Calculated properties

rev-vdW-DF2 gives the band of the antisymmetric deformation of CH3 bonded to N (4 modes per cell) at the reacting site after the step N-Hf(NH2)(NMe2)2* + NH3 → N-Hf(NH2)2(NMe2)* + HNMe2 (earlier: Hf(NMe2)4 binds at N-H and loses NMe2 as HNMe2, then NH3 replaces the grafted group's NMe2 with NH2, releasing HNMe2) on NH2/NH-terminated β-Si3N4(0001) (6.0 NH2 nm⁻², 6.0 NH nm⁻²) (1.5 nm² cell) (remark: not checked against measurements; the product may have lower forms) an infrared intensity (per cell, field normal to the surface) of 4.7 km/mol. DFT (PBEsol) predicts that the band of the bend of OH bonded to Hf and Si (one mode per cell) at the reacting site after the step O-HfCl(OH)2* + H2O → O-Hf(OH)3* + HCl (earlier: HfCl4 binds at O-H and loses Cl as HCl, then H2O replaces the grafted group's Cl with OH, releasing HCl (twice)) on α-cristobalite SiO2(101) with 4.9 single silanols per nm² (1.6 nm² cell) (remark: not checked against measurements; the product may have lower forms) has an infrared intensity (per cell, field normal to the surface) of 27 km/mol. DFT (PBEsol) gives the band of the symmetric Ru-N stretch of N bonded to two C and two Ru (mixed with the motion of the slab's own bonds; one mode per cell) at the reacting site before the step SiMe3* → SiMe2* + Me* (earlier: SiMe3(NMe2) dissociates at its bond to NMe2) on bare ruthenium (0001) substrate (1.0 nm² cell) (remark: not checked against measurements) an infrared intensity (per cell, field normal to the surface) of 0.7 km/mol. rev-vdW-DF2 gives the band of the antisymmetric Mo-O stretch of O bonded to Mo (one mode per cell) at the reacting site after the step O-H* + MoO2Cl2 → O-MoO2Cl* + HCl on O-capped TiN(111), 1 ML O at next-layer N sites, H on one O in three (0.9 nm² cell) (remark: not checked against measurements; an idealized termination; the product may have lower forms) an infrared intensity (per cell, field normal to the surface) of 0.4 km/mol. DFT (PBEsol) predicts that the band of the bend of SiH bonded to three Si (mixed with the wag of NH2 bonded to Si; 2 modes per cell) at the reacting site after the step N-H* + SiMe3(NMe2) → N-SiMe3* + HNMe2 on 2×1-reconstructed (100) face of silicon with each row consisting of identically oriented NH2–Si–Si–H dimers (1.2 nm² cell) (remark: not checked against measurements; the product may have lower forms) has an infrared intensity (per cell, field normal to the surface) of 1.6 km/mol. rev-vdW-DF2 gives the band of the C-C stretch of CH2 bonded to two C (mixed with the bend of CH bonded to two C and Ru; one mode per cell) at the reacting site after the step Ru(chd)(CO)3 → Ru(chd)(CO)2* + CO (chd = 1,3-cyclohexadiene) on hydroxylated α-Al2O3(0001), with 15.3 bridging OH per nm² (1.4 nm² cell) (remark: not checked against measurements; the product may have lower forms) an infrared intensity (per cell, field normal to the surface) of 0.0 km/mol. rev-vdW-DF2 gives the band of the antisymmetric N-H stretch of NH2 bonded to Mo and N (one mode per cell) at the reacting site after the step N2H4 → NHNH2* + H* (N2H4 dissociates at a bond to H) on bare molybdenum (110) substrate (1.1 nm² cell) (remark: not checked against measurements; the product may have lower forms) an infrared intensity (per cell, field normal to the surface) of 0.0 km/mol. HSE06-D3(BJ) predicts that the band of the Al-N stretch of NH2 bonded to Al (mixed with the motion of the slab's own bonds; rock of NH2 bonded to Al; 5 modes per cell) at the reacting site after the step N-H* + HfCl4 → N-HfCl3* + HCl on AlN(10-10) slab with a single H adsorbed on every top-layer N and a single NH2 on every top-layer Al (0.9 nm² cell) (remark: not checked against measurements; this method's intensities are noisy here, and weak ones by twofold or more; the product may have lower forms) has an infrared intensity (per cell, field normal to the surface) of 54 km/mol.